DFT results

Formula, Symmetry, Case, Method, Remark, Result
rock-salt CdO, -, with the lattice vectors of CaO, DFT (LDA), -, density of states N(E) averaged over approximately E_F ± 0.2 eV 0.251 states/eV per atom; average band velocity magnitude at E_F 2.299 10⁵ m/s; G_VRH 42.47 GPa; polycrystalline Young's modulus (Hill) 114.3 GPa; C11 168.4 GPa; C12 101.4 GPa
monoclinic BiScS2, #15, -, DFT (LDA), -, density of states N(E) averaged over approximately E_F ± 0.2 eV 0.136 states/eV per atom
trigonal Al6Cu3Co, #156, uniaxial strain ε = -1.5% along [1-100], DFT-r2SCAN, -, density of states N(E) averaged over approximately E_F ± 0.2 eV 0.174 states/eV per atom; total energy per atom referenced to zero strain 2.185 meV per atom; tension-positive uniaxial stress -3.292 GPa
monoclinic Al3Cu2CoHfScLi, #6, -, DFT-HSE06, -, density of states N(E) averaged over approximately E_F ± 0.2 eV 0.400 states/eV per atom
hexagonal Au3Co2Ti3, #189, -, DFT-HSE06, -, density of states N(E) averaged over approximately E_F ± 0.2 eV 0.444 states/eV per atom
rhombohedral SnWS2Se2, #160, external pressure of 3 GPa, r²SCAN+D3(BJ), -, density of states N(E) averaged over approximately E_F ± 0.2 eV 0.129 states/eV per atom
cubic Mo7W, #225, -, rVV10, -, density of states N(E) averaged over approximately E_F ± 0.2 eV 1.360 states/eV per atom
orthorhombic SnInIrCa, #36, external pressure of 2 GPa, DFT-r2SCAN, -, density of states N(E) averaged over approximately E_F ± 0.2 eV 0.423 states/eV per atom; G_VRH 42.89 GPa; polycrystalline Young's modulus (Hill) 111.4 GPa; Hill-averaged Poisson ratio 0.298; v_L (polycrystal) 4.101 km s⁻¹; transverse acoustic velocity v_T in polycrystalline form 2.198 km s⁻¹
NaAc2OsSe6, Fm-3m, -, MS1, -, density of states N(E) averaged over approximately E_F ± 0.2 eV 0.919 states/eV per atom
hexagonal NbS, #187, uniaxial strain ε = -0.75% along [1-100], DFT-HSE06, -, density of states N(E) averaged over approximately E_F ± 0.2 eV 0.509 states/eV per atom; average band velocity magnitude at E_F 6.863 10⁵ m/s; total energy per atom referenced to zero strain 0.577 meV per atom; tension-positive uniaxial stress -1.780 GPa
orthorhombic Zr4P3O, #65, [001]–[010] shear strain: +3.6%, LAK, -, density of states N(E) averaged over approximately E_F ± 0.2 eV 0.510 states/eV per atom
monoclinic PbCs3Sb3, #8, -, DFT-r2SCAN, -, density of states N(E) averaged over approximately E_F ± 0.2 eV 0.096 states/eV per atom
trigonal Fe2PbCl6, #162, -, DFT-PBEsol, -, density of states N(E) averaged over approximately E_F ± 0.2 eV 1.047 states/eV per atom; spin polarization ratio near the Fermi energy -100 %; maximum atom-resolved spin moment 3.469 μ_B
rhombohedral ZnAg2La4Mg, #166, uniaxial strain ε = -0.5% along [0001], r²SCAN+D3(BJ)-ATM, -, density of states N(E) averaged over approximately E_F ± 0.2 eV 1.013 states/eV per atom; total energy per atom referenced to zero strain 0.156 meV per atom; tension-positive uniaxial stress -0.343 GPa
tetragonal SnHf2, #139, -1.5% biaxial strain parallel to (001), DFT-r2SCAN, "doubtful: the average over energy may be far from the value at the Fermi level itself, and can even change the other way", density of states N(E) averaged over approximately E_F ± 0.2 eV 0.467 states/eV per atom
orthorhombic AlAgRu3Mo3, #25, [010]–[001] shear strain: +3%, DFT-HSE06, -, density of states N(E) averaged over approximately E_F ± 0.2 eV 0.654 states/eV per atom; total energy per atom referenced to zero strain 1.558 meV per atom; stress in shear 1.107 GPa
monoclinic CoPd2ZrSi4, #6, -, DFT-PBEsol, -, density of states N(E) averaged over approximately E_F ± 0.2 eV 0.359 states/eV per atom
tetragonal SnPt4Sr2GeSi2, #115, external pressure of 16 GPa, optB88-vdW, -, density of states N(E) averaged over approximately E_F ± 0.2 eV 0.389 states/eV per atom
monoclinic MoTi, #12, -, r²SCAN+SOC, -, density of states N(E) averaged over approximately E_F ± 0.2 eV 1.208 states/eV per atom
cubic Sn2Ir, #225, +0.8% biaxial strain parallel to (001), DFT-r2SCAN, -, density of states N(E) averaged over approximately E_F ± 0.2 eV 0.409 states/eV per atom; average band velocity magnitude at E_F 7.951 10⁵ m/s; total energy per atom referenced to zero strain 1.275 meV per atom; mean in-plane stress σ_∥ (positive = tensile) 1.299 GPa
orthorhombic Ag2Ca, #74, "+2% biaxial strain in (001), no Poisson relaxation", mBEEF, -, density of states N(E) averaged over approximately E_F ± 0.2 eV 0.377 states/eV per atom
monoclinic Pd2TiZrSi4, #6, +0.75% biaxial strain parallel to (001), DFT-r2SCAN, -, density of states N(E) averaged over approximately E_F ± 0.2 eV 0.377 states/eV per atom; total energy per atom referenced to zero strain 0.943 meV per atom; mean in-plane stress σ_∥ (positive = tensile) 1.321 GPa
orthorhombic CoIr2Ta, #40, -, WC, -, density of states N(E) averaged over approximately E_F ± 0.2 eV 0.575 states/eV per atom
rhombohedral WPtS4, #166, with the lattice vectors of PtWSe4, r²SCAN+rVV10, -, density of states N(E) averaged over approximately E_F ± 0.2 eV 0.258 states/eV per atom